amorphous-phase InGaZnO4, Ga atom (neighbours O at 1.81, 1.83, 1.89 and 1.89 Å; nearest metal In at 2.98 Å; 2.45 Å from the defect) at an O vacancy (charge +2; the missing O was bonded to 2 In and 1 Zn; nearest metals In at 2.2 Å, Ga at 2.4 Å, Zn at 2.7 Å, Ga at 3.0 Å and In at 3.0 Å)
functional: LAK on r²SCAN geometries
remark: such values missed their lab check; a learned potential made the glass
C_Q(⁷¹Ga): -22.9 MHz
EFG asymmetry parameter η: 0.39